crystal; space group; system; theory; remark; result
Al5P2As2Sb; R3m; (11-20) surface, 4.0 Å film; HSE12; -; ionization potential 6.3 eV
cubic SrTl3(111) surface; Pm-3m; 11.3 Å film; r2SCAN+SOC; doubtful: the cells may differ in a second way, such as a distortion that only some of them made, so their differences needn't come from the stated change; density of states within about 0.2 eV of the Fermi level 0.631 states/eV per atom
rhombohedral Nb3W3PtAl; R3; -; r2SCAN; -; "density 13.32 g/cm³; mean distance to the nearest neighbour 2.597 Å; lattice constant a 7.209 Å; lattice constant c 8.740 Å; mean distance from W to its 14 nearest neighbours 2.948 Å; mean distance from Nb to its 14 nearest neighbours 2.957 Å"
tetragonal MnFe4Al3(110) surface; P4/mmm; 7.9 Å film; r2SCAN; -; "density of states within about 0.2 eV of the Fermi level 0.533 states/eV per atom; spin polarisation near the Fermi level -35.60 %; largest spin moment on one atom 3.960 μB"
tetragonal Ti5Ru4Cu; P4/m; neutral vacancy on the Ru sublattice, 30-atom cell, from the pure elements; r2SCAN; -; formation energy 2.8 eV
orthorhombic Ti3IrO; Cmcm; Ru substitutional on Ir, 1 in 6; PBEsol; -; substitution energy 0.7 eV
monoclinic Ca2TiSiSe2O12; C2; -; HSE06; -; "mean distance from Ti to its 6 nearest neighbours 1.938 Å; mean distance from Si to its 6 nearest neighbours 1.788 Å"
tetragonal CoPdP(100) surface; P4/nmm; 3.6 Å film; PBEsol; -; computed band gap 0.0 eV